Simulation summary

MACE-MPA-0 (machine-learned potential) predicts that BaMgAg (Pnma) has a lowest optical phonon at the zone centre (negative if imaginary) of 37.11 cm⁻¹.

DFT-PBEsol predicts that trigonal SrPt2CuSi2 (P-3m1) has a lowest optical phonon at the zone centre (negative if imaginary) of 69.46 cm⁻¹.

DFT-PBEsol predicts that tetragonal Pt5Zn4Ga (P4/mmm) has a lowest optical phonon at the zone centre (negative if imaginary) of 36.97 cm⁻¹.

DFT-PBEsol predicts that La2Ni2Ga (Cmmm) has a lowest optical phonon at the zone centre (negative if imaginary) of 73.16 cm⁻¹.

MACE-MPA-0 (machine-learned potential) predicts that tetragonal Mo2IrNiGe2 (P-4m2) has a lowest optical phonon at the zone centre (negative if imaginary) of 52.20 cm⁻¹.

DFT-PBEsol gives orthorhombic Mg5Sn2 (Ibam) a lowest optical phonon at the zone centre (negative if imaginary) of 34.36 cm⁻¹.

MEAM (force field) gives monoclinic VNi5 (C2/m) a lowest optical phonon at the zone centre (negative if imaginary) of 160.7 cm⁻¹.

PET-OMat-S (machine-learned potential) predicts that tetragonal NiAg2Al4 (I4mm) has a lowest optical phonon at the zone centre (negative if imaginary) of 10.44 cm⁻¹.

PET-MAD-S 1.6 (machine-learned potential) predicts that trigonal VMoP2 (P-3m1) has a lowest optical phonon at the zone centre (negative if imaginary) of 214.8 cm⁻¹.

PET-OMat-S (machine-learned potential) predicts that triclinic Mn2Fe5 (P-1) has a lowest optical phonon at the zone centre (negative if imaginary) of 151.1 cm⁻¹.

PET-OMat-S (machine-learned potential) predicts that tetragonal Mg5NiZn4 (P4/mmm) has a lowest optical phonon at the zone centre (negative if imaginary) of 59.77 cm⁻¹.

PET-OMat-S (machine-learned potential) predicts that Pd8Zn2Sb (C2/m) has a lowest optical phonon at the zone centre (negative if imaginary) of 61.52 cm⁻¹.

MACE-MPA-0 (machine-learned potential) predicts that Zr2Sn (P4/nmm) has a lowest optical phonon at the zone centre (negative if imaginary) of 59.70 cm⁻¹.

DFT-PBEsol predicts that La3Pd2Sn4 (C2/m) has a lowest optical phonon at the zone centre (negative if imaginary) of 35.09 cm⁻¹.

DFT-PBEsol gives tetragonal LaPdZnGe2 (I-4m2) a lowest optical phonon at the zone centre (negative if imaginary) of 39.31 cm⁻¹.

DFT-PBEsol gives rhombohedral ordered InP0.75Sb0.25 (R3m) a lowest optical phonon at the zone centre (negative if imaginary) of 30.62 cm⁻¹.